Simulation summary

Formula  Symmetry  System  Functional  Remark  Result
trigonal Tl2Ga2Se3Te  P3m1, no. 156  under uniaxial strain of +2.4% in the [11-20] direction, other dimensions fixed  PBE+D3(BJ)  -  average nearest-neighbor distance ⟨dNN⟩ 2.650 Å; shortest center-to-vertex distance in the Tl coordination polyhedron 2.720 Å; longest center-to-vertex distance in the Tl coordination polyhedron 2.874 Å
tetragonal InBSb2  P-4m2, no. 115  -  DFT-PBEsol  doubtful  D(E) averaged from about 0.2 eV below to about 0.2 eV above EF 0.126 states/eV per atom